Simulation summary

Crystal & Space group & Case & Theory & Remark & Result \\
\hline
AlIn5SbAs5 & P1, No. 1 & - & MACE-MPA-0 (machine-learned potential) & - & aggregate compressional wave velocity VP 3.571 km s⁻¹; S-wave velocity of the polycrystalline material 1.840 km s⁻¹; elastic-constant Debye temperature TD 197.6 K \\
intermetallic Co3Ir & P-6m2, No. 187 & - & SOGGA11 & - & volume per atom 12.4 Å3/atom \\
CeOHI & R-3m, No. 166 & - & rVV10 & - & reciprocal of the direction-averaged inverse hole effective mass 1.546 m_e; isotropic shear modulus μ (Hill approximation) 23.19 GPa; Hill-averaged Young's modulus 59.25 GPa; single-crystal elastic constant C11 130.2 GPa; single-crystal elastic constant C12 32.61 GPa \\
titanium hafnium germanide (TiHfGe) & P4/nmm, No. 129 & - & r2SCAN & doubtful: the average over energy may be far from the value at the Fermi level itself, and can even change the other way & DOS within ~0.2 eV of EF 0.781 states/eV per atom \\
intermetallic Au2AgCd & P4/mmm, No. 123 & - & AM05 & - & DOS within ~0.4 eV of EF 0.282 states/eV per atom \\
TaGaB & P21/m & - & HSE06 & - & DOS within ~0.4 eV of EF 0.260 states/eV per atom; highest Γ-point phonon frequency of the simulation cell 884.5 cm⁻¹ \\
intermetallic Zr4WCr & P4/mmm, No. 123 & - & HSE06 & - & volume per atom 20.6 Å3/atom \\
intermetallic TaWTiRu & F-43m, No. 216 & - & PET-OMAD-S (machine-learned potential) & - & aggregate compressional wave velocity VP 4.902 km s⁻¹; S-wave velocity of the polycrystalline material 2.413 km s⁻¹; elastic-constant Debye temperature TD 324.9 K \\
ordered MgS0.5Te0.5 & P3m1, No. 156 & -2% strain applied along the [0001] axis & HSE06 & - & volume per atom 27.6 Å3/atom \\
intermetallic FePd2Cu & P4/mmm, No. 123 & +0.75% strain applied along the [001] axis & r2SCAN+rVV10 & - & magnetization M 0.94 μB per atom \\
Cs3Nb2BiO9 & P-3m1 & - & B3PW91 & - & calculated bandgap energy 1.99 eV \\
intermetallic CaScZn4 & Pmmm, No. 47 & biaxial ε∥ = +2%, (001) plane & LDA & - & volume per atom 18.0 Å3/atom \\
intermetallic IrAlCu6 & P4/mmm, No. 123 & - & PBEsol & without LO-TO splitting & ω_max(Γ) 301 cm⁻¹ \\
barium silicide (BaSi2) & P4332, No. 212 & biaxial ε∥ = +2%, (111) plane & r2SCAN & - & strain energy per atom 8.197 meV/atom; mean in-plane stress (negative in compression) 2.468 GPa \\
gold rhodium oxide (AuRhO2) & R-3m, No. 166 & using the AuCoO2 cell parameters & HSE06 & - & calculated minimum direct band gap 2.825 eV \\
Ti2CSi MAX phase & - & - & LDA & doubtful & DOS within ~0.2 eV of EF 0.385 states/eV per atom \\